Compound  Space group  Method  Result
monoclinic Mn3In2I8  No. 12  r2SCAN+U+rVV10  modulus of the Mn atomic spin moment with SO coupling 4.62 Bohr magnetons
NaCaUCl6  P-31c  r2SCAN+U  modulus of the U atomic spin moment with SO coupling 2.61 Bohr magnetons; net spin magnetisation including spin-orbit coupling 2.90 μB per formula unit
monoclinic Na2NpMoO6  No. 14  DFT-r2SCAN  modulus of the Np atomic spin moment with SO coupling 2.26 Bohr magnetons
monoclinic SrCuMnTe3  No. 11  r2SCAN+rVV10  modulus of the Mn atomic spin moment with SO coupling 4.22 Bohr magnetons; net spin magnetisation including spin-orbit coupling 4.20 μB per formula unit
orthorhombic Co6Ni5Ir  No. 65  DFT-r2SCAN  modulus of the Co atomic spin moment with SO coupling 2.02 Bohr magnetons; modulus of the Ni atomic spin moment with SO coupling 0.78 Bohr magnetons; modulus of the Ir atomic spin moment with SO coupling 0.75 Bohr magnetons; net spin magnetisation including spin-orbit coupling 15.72 μB per formula unit
orthorhombic AgBiCuO4  No. 74  DFT-r2SCAN  modulus of the Cu atomic spin moment with SO coupling 0.63 Bohr magnetons; net spin magnetisation including spin-orbit coupling 0.99 μB per formula unit
cubic Eu3Os4Ge13  No. 223  DFT-r2SCAN  modulus of the Eu atomic spin moment with SO coupling 6.62 Bohr magnetons
monoclinic BiNb2O6  No. 12  DFT-r2SCAN  modulus of the Nb atomic spin moment with SO coupling 0.02 Bohr magnetons